Simulation summary

| formula | symmetry | system | theory | remark | result |
|---|---|---|---|---|---|
| I transfer from adsorbed cyclo[CH(SiI3)CHCHCHCH] to the Si-terminated tetragonal MoSi2(112) surface to form adsorbed cyclo[CH(SiI2)CHCHCHCH] | - | - | harmonic transition-state theory on rev-vdW-DF2 | this method missed its lab check on barriers; the surface itself rearranges; the barrier may be too low, as DFT didn't follow the whole path | common logarithm of the rate constant of the back reaction in s⁻¹ per site, at 300 °C and unit coverages -1.9 |
| CO* → C* + O* on O-precovered Ru(10-15) (14.8 O/nm²) | - | 1.35 nm² of surface per periodic cell | rev-vdW-DF2 | this method missed its lab check on clean surfaces' barriers; the barrier may be too high, as the path starts above the reactants' lowest state; the surface itself rearranges; the layer rearranges into a higher form than its reference, and a lower one may exist; the search may have missed a lower arrangement of the layer | E_TS − E_IS, with the adsorbed reactant as initial state 3.32 eV; E_a,app (from the gas-phase reactant) 2.09 eV; ΔE_TS relative to the clean surface (gas-phase reference for both) 3.37 eV |
| α-quartz silicon dioxide | P3221, No. 154 | complex formed by As replacing Si and an interstitial H atom, total magnetic moment 0 μB for q = 0 and 1 μB for q = -1 | HISS | it has rearranged away from the named sites; one charge is never the lowest (negative U); one vibration describes it poorly; such barriers missed their lab check, and real ones can be far lower | classical thermal barrier for electron capture from the 1D configuration-coordinate model, starting charge state 0 0.76 eV |
| bare C54-phase TiSi2(001) | - | HfCl4 adsorbed on a full inhibitor layer of butanal (bound by butanal → C4H7O* + H*; 3.8 per nm²), less one molecule per cell,, in-plane cell area 1.57 nm², pressure of the gas 10 Pa | transition-state theory on optB88-vdW//r2SCAN+rVV10 | not checked against measurements; the inhibitors move aside, over an unknown barrier; the slab has a lower form; with estimated vibrations | common logarithm of the fraction of sites occupied by the intact molecule at equilibrium at 250 °C, disregarding reactions 0.0 |
| a-InGaZnO (In:Ga:Zn = 2:2:1) | - | O atom (bonded to 2 In and 1 Ga at 1.79 to 2.07 Å), quenched, defect-free, sample ID 1 | r2SCAN with semicore states | such values missed their lab check; a learned potential made the glass | ¹⁷O quadrupole coupling constant (C_Q) 5.43 MHz |
| thermal atomic layer deposition of NiAl on the Al/Ni-terminated NiAl(110) surface with sequential pulses of allyl(cyclopentadienyl)nickel and Al(C2H5)3 | - | doses: 10 Pa for 2 s then 100 Pa for 10 s, with 5 s purges | a mean-field microkinetic model on RPBE//rev-vdW-DF2 (worse than guessing on published processes) | this model missed its lab check; the model has no sink for the precursor's carbon, so any that stays limits growth; no growth of NiAl; that may be false, as this functional puts deposition too far uphill | net Al atom uptake per ALD cycle at 100 °C 0.00 atoms/nm²; net Ni atom uptake per ALD cycle at 100 °C 0.00 atoms/nm²; net Al atom uptake per ALD cycle at 200 °C 0.00 atoms/nm²; net Ni atom uptake per ALD cycle at 200 °C 0.00 atoms/nm²; net Al atom uptake per ALD cycle at 300 °C 0.00 atoms/nm²; net Ni atom uptake per ALD cycle at 300 °C 0.00 atoms/nm² |
| substitutional Ti on the Si site 0.6 Å below the Ni-terminated δ-Ni2Si(100) surface | - | b < a < c setting | rev-vdW-DF2 | this method missed its lab check on pure metals; the clean slab may be magnetic | Ti_Si defect formation energy with chemical potentials from solid Ti and solid Si 0.85 eV |
| clean platinum (111) surface | - | reaction Mo(PhEt)2 → Mo(PhEt)* + PhEt* (Mo(PhEt)2 = bis(ethylbenzene)molybdenum), cell footprint 1.07 nm² | RPBE//r2SCAN+rVV10 | r2SCAN+rVV10 missed its lab check on barriers; crowded by its periodic images; from a constrained structure, not a true saddle; its electronic state is in doubt; the adsorbed molecule has a nearly broken bond | energy barrier with respect to the adsorbed state -0.22 eV |
| bare TiN(100) | - | ordered monolayer of the amine C6H7N (R-NH2 → RNH2*, R = phenyl), 4.48 molecules per nm², 2 per cell | BEEF-vdW on rev-vdW-DF2 geometries | this kind of calculation missed its lab check; such changes were mostly too negative | ΔΦ -0.97 eV |
| a-InGaZnO (In:Ga:Zn = 4:2:3) | - | In atom (bonded to 5 O; 3.76 Å from the defect) at an O vacancy holding one H (charge +1; as H on metal; the missing O was bonded to 3 In; nearest metals In at 2.0 Å, In at 2.5 Å, Zn at 2.8 Å, In at 2.9 Å and In at 3.3 Å) | LAK on r2SCAN geometries | such values missed their lab check, which had only other elements; a learned potential made the glass | C_Q (e²qQ/h) of ¹¹⁵In -242 MHz |
| the gas-phase dissociative electron attachment e⁻ + BH3(NH3) → BH2(NH3)⁻ (as loosely held pieces) + H | - | - | r2SCAN-D4//ωB97X-D3(BJ) | not checked against measurements | 0 K thermochemical limit for the reaction 2.73 eV |
| cubic zinc-blende GaN with 4.17% of the cations substituted by Mg and 4.17% by Si | - | relaxed lattice parameters and positions (zero stress), one Ga44Mg2Si2N48 SQS, no configurational averaging | r2SCAN+rVV10 | not checked against measurements | a lattice parameter 4.483 Å |